DFT results

crystal & system & method & remark & E_sol (from bixbyite Y2O3, releasing m-HfO2) [eV per Y] \\
\hline
unsupported (-111) nanosheet comprising 6 cationic layers of m-Hf0.5Zr0.5O2 (P21/c) & Hf and Zr in alternate planes, with 2 H2O taken up on each face, doped with 2 Y for Hf and 1 O vacancy per 44 Å² cell, dopants in the second cation layer at the face with the higher vacuum level before doping & r2SCAN on r2SCAN+rVV10 geometries & not checked against measurements & 0.566 \\